Computed values

We ran DFT-LDA on an YSeF(11-20) slab (space group P6_3/mmc) (d_slab = 9.9 Å) and found that its E_vac − E_VBM is 6.68 eV.